DFT results

Sr₂Ca₃Pt₂ (space group C2/m, #12) | r2SCAN | interband ε2 (0.5 eV): 59 | interband ε2 (0.75 eV): 49 | interband ε2 (1 eV): 30 | interband ε2 (1.25 eV): 24 | interband ε2 (1.5 eV): 18 | interband ε2 (2 eV): 10